DFT results

compound; case; functional; remark; result
CF3OCHF2 → CF3OCHF + F (gas phase); parent molecule: difluoromethyl trifluoromethyl ether; B2GP-PLYP-D3(BJ)//ωB97X-D3(BJ); not checked against measurements; bond cleavage energy at 0 K 5.16 eV
sapphire (aluminum(III) oxide); Os(Al) center, μ_tot(q = +2) = 3 μB, μ_tot(q = +1) = 2 μB; HISS; -; "generalized coordinate change ΔQ, charge states +2/+1 0.98 amu^½ Å; largest atomic displacement between the +2 and +1 charge states 0.09 angstrom"